Computed values

PET-OMAD-S (machine-learned potential) gives AuBr2ClRb4 (space group P2/m) a formation energy from the elements of -1.41 eV atom⁻¹.

DFT (PBEsol) predicts that CsPbIBr2 (space group Pmn21) has a formation energy from the elements of -1.35 eV atom⁻¹.

SevenNet-l3i5 (machine-learned potential) predicts that AlGaN5Sc3 (space group Imm2) has a formation energy from the elements of -1.35 eV atom⁻¹.

DFT (PBEsol) gives AuCu2PdSn2 (space group Imma) a formation energy from the elements of -0.19 eV atom⁻¹.

r2SCAN meta-GGA gives Al4Ga3InN8 (space group Cm) a formation energy from the elements of -1.07 eV atom⁻¹.

PET-OMat-S (machine-learned potential) gives Au2Ti (space group I4/mmm) a formation energy from the elements of -0.47 eV atom⁻¹.

r2SCAN+D3(BJ)-ATM+SOC gives La3Bi2Te (space group Immm) (remark: doubtful: it includes the strain energy of another functional's geometry) a formation energy from the elements of -1.50 eV atom⁻¹.

OFR2 gives RbKCaH4 (space group I4mm) (remark: doubtful: it includes the strain energy of another functional's geometry) a formation energy from the elements of -0.39 eV atom⁻¹.

HSE06 hybrid DFT predicts that Br5Cs2LiNa2 (space group C2/m) has a formation energy from the elements of -1.78 eV atom⁻¹.

PET-OMat-S (machine-learned potential) gives In2Sb2Ga2Te9 (space group C2/m) (remark: doubtful: it includes the strain energy of another functional's geometry) a formation energy from the elements of -0.20 eV atom⁻¹.

r2SCAN meta-GGA predicts that Ru4TaTi3 (space group Im-3m) has a formation energy from the elements of -0.74 eV atom⁻¹.

DFT (PBEsol) predicts that InHf2Zr3N4 (space group C2/m) has a formation energy from the elements of -1.02 eV atom⁻¹.

DFT (PBEsol) gives BiKSeTe (space group R3m) a formation energy from the elements of -0.69 eV atom⁻¹.

DFT-LDA predicts that H4HfS4Zr (space group C2/m) has a formation energy from the elements of -1.14 eV atom⁻¹.

MACE-MPA-0 (machine-learned potential) gives B2Fe5Hf (space group Immm) a formation energy from the elements of -0.33 eV atom⁻¹.

r2SCAN meta-GGA predicts that GaIn8Pt3 (space group Pm-3m) has a formation energy from the elements of -0.47 eV atom⁻¹.